{"formula": "zircon-type BNbO4", "xc": "SevenNet-0 (machine-learned potential)", "ΔH_f [eV per atom]": -2.5}
{"formula": "ZnInAlO4", "sg": "Imma", "case": "-1.5% uniaxial strain along [010]", "xc": "PBEsol+D3(BJ)", "computed band-gap energy [eV]": 2.3}
{"formula": "P2Se5", "sg": "Fdd2", "case": "(100)-plane biaxial strain: -2.4%", "xc": "optB88-vdW", "electron effective mass m* [m0]": 1.23}
{"formula": "La2TiBiO6", "sg": "P4/mmm", "xc": "revTPSS", "remark": "doubtful: it includes the strain energy of another functional's geometry", "ΔH_f [eV per atom]": -2.3}
{"formula": "Te3MoO12", "sg": "R-3", "xc": "PBE", "electron effective mass m* [m0]": 0.64}
{"formula": "HfOsSi", "sg": "P-62m", "case": "-1.2% uniaxial strain along [11-20]", "xc": "r²SCAN", "strain energy [meV atom⁻¹]": 2.340, "uniaxial stress (tension positive) [GPa]": -3.950}
{"formula": "ordered CdS0.5Se0.5", "sg": "R3m", "case": "(0001)-plane biaxial strain: +1.5%", "xc": "PBE", "computed band-gap energy [eV]": 0.7}
{"formula": "AuPTe2O8", "sg": "P2", "xc": "PBEsol", "ρ [g cm⁻³]": 5.493, "⟨d_NN⟩ [Å]": 1.790, "cell length a [Å]": 5.297, "b lattice parameter [Å]": 6.184, "lattice parameter c [Å]": 5.640, "lattice parameter β (conventional cell) [°]": 90.42}